Ni8Pt8B (I4/mmm) was studied in r²SCAN, where its ΔE_f equals -0.12 eV atom⁻¹.
Within r2SCAN+rVV10, RhPdBi2 (P-3m1) is found to have a ΔE_f of -0.24 eV atom⁻¹.
rubidium silver rhodium sulfide (RbAgRh2S4) (#164) was studied in HSE06, where its ΔE_f equals -0.73 eV atom⁻¹.
nickel zinc germanide (Ni4ZnGe3) (#146) was studied in r²SCAN, where its ρ equals 8.70 g/cm^3, its energy of cohesion equals 4.16 eV atom⁻¹ and its density of states at the Fermi level equals 0.479 per eV per atom.
A (001) slab of Ca2BeGeSiO7 (#4) was studied in r2SCAN+rVV10, where its IE (semilocal DFT) equals 3.46 eV and its semilocal electron affinity χ = E_vac − E_C equals -1.54 eV.
The (0001) surface of Hf5NiSb3 (P63/mcm) (no spin) was studied in r²SCAN, where its surface energy per unit area equals 1.46 J/m².
Within the study of adsorption in HSE06+D4 (starting from r2SCAN's structures), a (0001) slab of Ni5Sb4O15 (#147) (slab: large) is found to have a HSE06-D4 adsorption energy of OH of 1.35 eV.
scandium tantalum nitride (Sc5Ta2N5) (#139) (compare: mixture) was studied in PBEsol, where its V_0 (PBEsol) equals 12.52 A^3/atom and its PBEsol formation energy equals -1.655 eV atom⁻¹.